crystal, theory, remark, result
amorphous Si0.7Ba0.2La0.1O1.361N0.259, r2SCAN+rVV10, a learned potential made the glass, harmonic lattice specific heat C_V at 500 K 0.619 J/g·K; harmonic lattice specific heat C_V at 600 K 0.652 J/g·K
amorphous Sb30Ge26Se44, r2SCAN+rVV10, a learned potential made the glass, harmonic lattice specific heat C_V at 100 K 0.204 J/g·K; harmonic lattice specific heat C_V at 150 K 0.237 J/g·K; harmonic lattice specific heat C_V at 200 K 0.253 J/g·K; harmonic lattice specific heat C_V at 250 K 0.261 J/g·K; harmonic lattice specific heat C_V at 300 K 0.265 J/g·K; harmonic lattice specific heat C_V at 400 K 0.270 J/g·K
amorphous Al0.7Hf0.3O0.967N0.455, r2SCAN+rVV10, a learned potential made the glass, harmonic lattice specific heat C_V at 500 K 0.544 J/g·K; harmonic lattice specific heat C_V at 600 K 0.570 J/g·K
amorphous Ge16S84 (at.%), r2SCAN+rVV10, a learned potential made the glass, harmonic lattice specific heat C_V at 100 K 0.326 J/g·K; harmonic lattice specific heat C_V at 150 K 0.426 J/g·K; harmonic lattice specific heat C_V at 200 K 0.494 J/g·K; harmonic lattice specific heat C_V at 250 K 0.537 J/g·K; harmonic lattice specific heat C_V at 300 K 0.565 J/g·K; harmonic lattice specific heat C_V at 400 K 0.597 J/g·K
amorphous Sb27Te35Se38 (at.%), r2SCAN+rVV10, a learned potential made the glass, harmonic lattice specific heat C_V at 500 K 0.229 J/g·K; harmonic lattice specific heat C_V at 600 K 0.230 J/g·K
amorphous C88H12 (ρ = 3.036 g/cm³), r2SCAN+rVV10, a learned potential made the glass; the glass is under strong stress, harmonic lattice specific heat C_V at 500 K 1.25 J/g·K; harmonic lattice specific heat C_V at 600 K 1.46 J/g·K
amorphous Si53N26H13O8 at 2.185 g/cm³, r2SCAN+rVV10, a learned potential made the glass, harmonic lattice specific heat C_V at 500 K 0.988 J/g·K; harmonic lattice specific heat C_V at 600 K 1.05 J/g·K
amorphous Sb6Se94 (at.%), r2SCAN+rVV10, a learned potential made the glass, harmonic lattice specific heat C_V at 500 K 0.301 J/g·K; harmonic lattice specific heat C_V at 600 K 0.303 J/g·K
amorphous (HfO2)0.89(BaO)0.11, r2SCAN+rVV10, a learned potential made the glass, harmonic lattice specific heat C_V at 500 K 0.317 J/g·K; harmonic lattice specific heat C_V at 600 K 0.327 J/g·K
amorphous In2ZnO4, r2SCAN+rVV10, a learned potential made the glass, harmonic lattice specific heat C_V at 100 K 0.182 J/g·K; harmonic lattice specific heat C_V at 150 K 0.261 J/g·K; harmonic lattice specific heat C_V at 200 K 0.320 J/g·K; harmonic lattice specific heat C_V at 250 K 0.361 J/g·K; harmonic lattice specific heat C_V at 300 K 0.391 J/g·K; harmonic lattice specific heat C_V at 400 K 0.427 J/g·K
amorphous Al0.6La0.4O0.689N0.541, r2SCAN+rVV10, a learned potential made the glass, harmonic lattice specific heat C_V at 100 K 0.178 J/g·K; harmonic lattice specific heat C_V at 150 K 0.269 J/g·K; harmonic lattice specific heat C_V at 200 K 0.343 J/g·K; harmonic lattice specific heat C_V at 250 K 0.401 J/g·K; harmonic lattice specific heat C_V at 300 K 0.445 J/g·K; harmonic lattice specific heat C_V at 400 K 0.503 J/g·K
amorphous Ge25Te27Se48 (at.%), r2SCAN+rVV10, a learned potential made the glass, harmonic lattice specific heat C_V at 100 K 0.196 J/g·K; harmonic lattice specific heat C_V at 150 K 0.231 J/g·K; harmonic lattice specific heat C_V at 200 K 0.248 J/g·K; harmonic lattice specific heat C_V at 250 K 0.257 J/g·K; harmonic lattice specific heat C_V at 300 K 0.262 J/g·K; harmonic lattice specific heat C_V at 400 K 0.268 J/g·K